formula	symmetry	case	method	remark	result
α-quartz silica	P3₂21	Zr–F complex (Zr_{Si}–Fᵢ), defect charge 0, electron spin 1/2, point symmetry ~C1	r2SCAN on HSE06 geometries	-	summed spin population Σρ(F) 0.23 electrons; summed spin population Σρ(O) 0.79 electrons; summed spin population Σρ(Si) -0.01 electrons; summed spin population Σρ(Zr) -0.01 electrons
zircon-type hafnium silicate	-	F–Ti complex (F_{O}–Ti_{Hf}), Q = 0, S = 1/2, point group ~Cs	r2SCAN on HSE06 geometries	-	summed spin population Σρ(F) 0.02 electrons; summed spin population Σρ(Hf) 0.01 electrons; summed spin population Σρ(O) 0.05 electrons; summed spin population Σρ(Si) 0.00 electrons; summed spin population Σρ(Ti) 0.92 electrons
rutile GeO2	P42/mnm	F on O's site next to N on O's site, charge +1, spin 1/2, about C2v symmetry	r2SCAN on HSE06 geometries	-	summed spin population Σρ(F) 0.00 electrons; summed spin population Σρ(Ge) -0.03 electrons; summed spin population Σρ(N) 0.87 electrons; summed spin population Σρ(O) 0.16 electrons
ferroelectric orthorhombic hafnium oxide	-	F–Y complex (F_{O}–Y_{Hf}), charge state -1, total spin 1/2, O site with CN = 3 (avg. O–Hf 2.10 Å), point group ≈ C1	HSE	this charge is never the stable one; the electron may be partly the host's own	summed spin population Σρ(F) 0.01 electrons; summed spin population Σρ(Hf) 0.63 electrons; summed spin population Σρ(O) 0.36 electrons; summed spin population Σρ(Y) 0.00 electrons
ordered Hf₀.₅Zr₀.₅O₂	Pc	F–Sc complex (F_{O}–Sc_{Hf}), spin-1/2 center of approximate C1 symmetry in the -1 charge state, on the O site bonded to 2 Hf and 1 Zr (mean bond length 2.11 Å), polar o-phase, Hf and Zr ordered on alternate (001) planes	HSE	-	summed spin population Σρ(F) 0.01 electrons; summed spin population Σρ(Hf) 0.12 electrons; summed spin population Σρ(O) 0.29 electrons; summed spin population Σρ(Sc) 0.00 electrons; summed spin population Σρ(Zr) 0.57 electrons
magnesium oxide (MgO)	-	F–vacancy complex (F_{O}–Va_{Mg}), q = +2, S = 3/2, approximately C_2v symmetry	DD-PBE0 on HSE06 geometries	HSE06, which gave the structure, may spread the hole too far	summed spin population Σρ(F) 0.00 electrons; summed spin population Σρ(Mg) -0.05 electrons; summed spin population Σρ(O) 3.05 electrons
m-zirconia	-	F–Nb complex (F_{O}–Nb_{Zr}), spin-1 defect with charge 0, at the oxygen site surrounded by 3 zirconium atoms at an average of 2.09 Å, symmetry close to C1	r2SCAN on HSE06 geometries	-	summed spin population Σρ(F) 0.06 electrons; summed spin population Σρ(Nb) 1.44 electrons; summed spin population Σρ(O) 0.36 electrons; summed spin population Σρ(Zr) 0.14 electrons